AuIn2Pd2Sb (R-3m) / optPBE-vdW / volume 21.6 Å³/atom
Cl2 H2 O2 Pb1 Sr1 (Cm) / DFT (PBEsol) / formation energy -1.70 eV/atom
indium(III) telluride (In<sub>2</sub>Te<sub>3</sub>) (I4<sub>1</sub>md) / DFT (PBEsol) / lowest optical phonon at the zone centre (negative if imaginary) 20.86 cm⁻¹
Ge1 N2 O1 Si1 (P2<sub>1</sub>) / DFT (PBEsol) / volume 12.9 Å³/atom